| formula | space group | case | theory | theoretical smallest direct gap [eV] |
|---|---|---|---|---|
| AlB4N5 | I-4 | uniaxial strain ε = +3% along [001] | GFN1-xTB (tight binding) | 4.524 |
| C8H12N4 | P-1 | at 0.5 gigapascals | r2SCAN+D3(BJ) | 3.449 |
| C18H14O2Se2 | P-1 | - | GW (G0W0@HSE06) | 2.581 |
| Zn7S2Te5 | R3m | - | r2SCAN | 0.805 |